Computed values

## CrRh$_3$Ir$_2$ (P2$_1$/m, no. 11)
r²SCAN results
Cr 3d electron count per atom (filled states): 4.9
mean energy of the filled chromium 3d states measured from the Fermi level: -2.30 eV
Rh 4d electron count per atom (filled states): 8.2
mean energy of the filled rhodium 4d states measured from the Fermi level: -3.19 eV
Ir 5d electron count per atom (filled states): 7.8
mean energy of the filled iridium 5d states measured from the Fermi level: -3.55 eV

## Co$_4$Ge$_5$ (P$\bar{4}$c2, no. 116)
r²SCAN results
mean atomic volume: 14 Å3/atom